Computed values

Calculations on KNaAgPS4 in I-4 (wavelength: 1064) with crystal optics for second-harmonic generation (r2SCAN's bands, shifted to HSE06's gap) yield a birefringence at 1064 nm of 0.062 and a shortest phase-matched harmonic of 563 nm. Calculations on CdK2S4Si in I-4 (wavelength: 1064) with crystal optics for second-harmonic generation (r2SCAN's bands, shifted to HSE06's gap) yield a birefringence at 1064 nm of 0.084 and a shortest phase-matched harmonic of 481 nm. With an independent-particle absorption spectrum (r2SCAN+rVV10, shifted to G0W0's gap), we obtain for NaTaTe2 (sodium tantalum telluride) in P6_3/mmc (remark: on G0W0's gap) a birefringence at 1064 nm of 1.983 and a refractive index at 1064 nm of 4.61.